At the AM05 level, a Nb-for-Ti substitution (site 2 of 2) in HfZrTi2N4 (space group No. 99) (1-in-8 replacement) (remark: doubtful: it includes the strain energy of another functional's geometry) shows an energy of substitution of 1.36 eV. At the HSE06 level, the (11-20) surface of BaCuBi (space group P-6m2) (11.6 Å film) (remark: doubtful: it includes the strain energy of another functional's geometry) shows a surface energy of 0.61 J m⁻². At the r²SCAN level, the CoNiGe (10-10) surface (space group No. 189) (22.8 Å thin film) shows a magnetization M of 0.40 μB/atom. According to BEEF-vdW, a (10-10) film of Y3Rh2Au3 (roughly 12 angstroms thick, using the ordered phase's crystallographic axes) has a mean density of states in a window of roughly ±0.2 eV centred on E_F of 0.450 states/eV per atom. According to r2SCAN+SOC, Cd8S4SeTe3 (space group No. 8) (remark: doubtful: it includes the strain energy of another functional's geometry) has a formation energy per atom of -0.67 eV atom⁻¹. According to r²SCAN, a neutral B interstitial in Sc2Co3Al (space group R-3m) (24-atom cell) (remark: doubtful: a missing or small moment may come from starting with too little spin, or none) has a mean density of states in a window of roughly ±0.4 eV centred on E_F of 0.868 states/eV per atom. At the r²SCAN level, a neutral Al antisite on the Ni site (13-fold site) in RuPtNi2Al2 (space group No. 99) (vs. pure elements, 24 atoms/cell) shows a formation energy of -0.55 eV. According to HSE03+SOC, YBi3O4Se2 (space group Amm2) has an effective mass of electrons of 0.33 m₀. At the r2SCANh level, Ba2SrCaSe4 (space group No. 10) shows a calculated width of the largest electronic gap close to E_F of 2.894 eV and a calculated highest occupied to lowest unoccupied eigenvalue gap of 2.894 eV. According to SCAN+rVV10, Co substituting for Pt in Ba6PtNi (space group P-31c) (1 in 4) has a mean density of states in a window of roughly ±0.4 eV centred on E_F of 0.850 states/eV per atom. At the PBEsol level, an Ir-for-Li substitution in lithium niobite (LiNbO2) (12.5% Ir-doped) shows a total spin moment m_s of the cell of 2 Bohr magnetons and a maximum spin magnetic moment on a single atom of 1.346 Bohr magnetons. According to PBEsol, the (010) surface of CaScNi2Al4 (space group Amm2) (4.0 Å film) has a calculated band-gap energy of 0.00 eV.